First-principles data

Compound & Symmetry & Theory & Phonon-limited resistivity at 300 K [μΩ cm] \\
\hline
LaIr2Ge2 & I4/mmm & GGA-PBEsol & 20.5 \\